{"formula": "α-BiB3O6", "sg": "C2", "xc": "r²SCAN", "total (electronic + ionic) dielectric constant": 8.6, "measured": "static permittivity 13.8 (α, single crystal, 298 K, eps33 component, constant stress, impedance method)"}
{"formula": "Bi4GaB11S24", "sg": "P1", "xc": "HSE", "calculated minimum direct energy gap [eV]": 3.17, "calculated band-gap energy (incl. SOC) [eV]": 2.64}
{"formula": "InCrO3", "sg": "R3c", "xc": "r2SCAN+U+rVV10", "minimum splitting between the top two valence bands near the VBM [eV]": 0.00, "smallest principal effective mass of holes [mₑ]": 2.23, "highest hole effective mass in any crystal direction [mₑ]": 4.39, "VB1–VB2 splitting at the VBM [eV]": 0.15}
{"formula": "SrIr2As2", "sg": "I4/mmm", "xc": "GGA-PBEsol", "average volume per atom [A^3/atom]": 19.6}
{"formula": "NbP5O15", "sg": "C2", "xc": "r2SCAN, of the electrons alone, at long wavelengths", "n": 1.681, "n_max − n_min": 0.117}
{"formula": "bismuth tantalate (BiTaO4)", "sg": "C2/c", "xc": "HSE", "net magnetic moment μ [Bohr magnetons per atom]": 0.00}
{"formula": "CaZn2O3", "sg": "R3m", "xc": "HSE", "formation energy per atom [eV atom⁻¹]": -1.94}
{"formula": "Hg3SnF6", "sg": "C2/m", "xc": "an independent-particle absorption spectrum (r2SCAN, shifted to HSE06's gap)", "birefringence at 589 nm": 0.981, "n at 589 nm": 2.21, "calculated optical absorption edge minus bandgap [eV]": 0.36}
{"formula": "AgCdScI6", "sg": "P312", "xc": "r2SCAN+rVV10, averaged at 300 K", "mean hole effective mass mh* [mₑ]": 1.23}
{"formula": "Li2YSn", "sg": "F-43m", "xc": "r²SCAN", "mass per unit volume [g/cm³]": 4.11, "cohesive energy (E_coh) [eV atom⁻¹]": 3.08, "DOS at EF [per eV per atom]": 0.502}
{"formula": "TlSbO3", "sg": "P-31c", "xc": "r²SCAN", "mass per unit volume [g/cm³]": 6.79, "E_hull (compound itself excluded from the hull) [meV/atom]": -101, "cohesive energy (E_coh) [eV atom⁻¹]": 4.03}
{"formula": "TiWRe2", "sg": "Fm-3m", "xc": "r2SCAN, for the best-conducting or the mean polarisation", "lowest plasmon energy for the electric field along the most conductive direction or averaged over directions [eV]": 16.13}
{"formula": "RbTlP2Se6", "sg": "Imm2", "xc": "r2SCAN+rVV10", "remark": "without LO-TO splitting", "top zone-centre optical mode [1/cm]": 501}
{"formula": "Ca2MgPt3", "sg": "R-3m", "xc": "GGA-PBEsol", "electron-phonon resistivity at 300 K [micro-ohm cm]": 13.1}
{"formula": "Na2SrSnSe4", "sg": "Fmm2", "xc": "r2SCAN+rVV10", "mass per unit volume [g/cm³]": 4.54, "E_hull (compound itself excluded from the hull) [meV/atom]": 25, "cohesive energy (E_coh) [eV atom⁻¹]": 3.59}
{"formula": "ZrNi2Zn", "sg": "Fm-3m", "xc": "r²SCAN", "mass per unit volume [g/cm³]": 8.22, "E_hull (compound itself excluded from the hull) [meV/atom]": 39, "cohesive energy (E_coh) [eV atom⁻¹]": 4.51, "DOS at EF [per eV per atom]": 0.65}